DFT results

Task: estimate the r²SCAN result for CuSeO3 [#2].
Answer: hole effective mass at 5° from the a axis 8.8 mₑ

Q: What does r²SCAN give for Pb2Tl2Ge2O7 [#164]?
A: The in-plane (ab) hole effective mass is 1.7 mₑ and the c-axis hole effective mass is 3.4 mₑ.

Task: estimate the r²SCAN result for fergusonite NbYO4 [#15].
Answer: hole eff. mass (22° from ab-plane normal) 1.3 mₑ, hole effective mass at 22° from the a axis 2.3 mₑ and hole mass along the b-axis 7.1 mₑ

Task: estimate the r²SCAN+U+rVV10 result for FeCsSbCl6 [#5].
Answer: m* of holes at 2° from the normal to (100) 1.8 mₑ, m* of holes at 2° from the c-axis 9.2 mₑ and hole mass along the b-axis 14 mₑ

Q: What does r²SCAN give for IrKS2 [#166]?
A: The in-plane (ab) hole effective mass is 0.81 mₑ and the c-axis hole effective mass is 2.0 mₑ.

Task: estimate the r²SCAN+rVV10 result for Mg2Cs2S3 [#12].
Answer: hole mass along the b-axis 0.90 mₑ, hole eff. mass (23° from ab-plane normal) 16 mₑ and effective mass of holes at an angle of 2° to [10−1] 28 mₑ

Q: What does r²SCAN+rVV10 give for C36H44 [#2]?
A: The effective mass of holes at an angle of 19° to [110] is 0.49 mₑ and the effective mass of holes at an angle of 16° to [1−10] is 3.0 mₑ.

Task: estimate the r²SCAN+U result for FeNiTeO6 [#102].
Answer: in-plane (ab) hole effective mass 1.2 mₑ

Task: estimate the r²SCAN result for CuSc2P4O14 [#14].
Answer: hole effective mass along a 6.0 mₑ, hole mass along the b-axis 6.2 mₑ and effective mass of holes along c* 20 mₑ

Task: estimate the r²SCAN+rVV10 result for SnHgRb2Te4 [#121].
Answer: in-plane (ab) hole effective mass 0.91 mₑ and c-axis hole effective mass 1.1 mₑ

Task: estimate the r²SCAN+U+rVV10 result for C6H12CaMnO12 [#15].
Answer: effective mass of holes at an angle of 8° to [101] 9.4 mₑ

Q: What does r²SCAN+rVV10 give for ZrCdK2Se4 [#10]?
A: The hole mass along the b-axis is 0.25 mₑ, the hole effective mass at 4° from the a axis is 0.98 mₑ and the hole eff. mass (4° from ab-plane normal) is 4.8 mₑ.